Crystal, Space group, Case, Method, Remark, Formation enthalpy [eV]
PtPd3In4, R-3m, "neutral In vacancy (next to 5 Pd and 3 Pt), 32-atom cell, from the pure elements", HSE06, doubtful: it includes the strain energy of another functional's geometry, 1.65